Calculated properties

shorted VN/PbZr0.5Ti0.5O3/VN ferroelectric capacitor (tetragonal P4mm film, all layers (001)-oriented), 17 cation planes thick, ending in (Zr,Ti)O2, ordered alloy, rock-salt VN strained to fit the film, abrupt single-domain model, at the interface that the polarization points away from; r²SCAN+rVV10 (remark: not checked against measurements); Zr(film)–V(electrode) contacts per unit interface area: 12.6 per nm²; shortest Zr(film)–V(electrode) distance: 3.11 angstrom; average contact length d_avg from zirconium in the film to vanadium in the electrode: 3.11 angstrom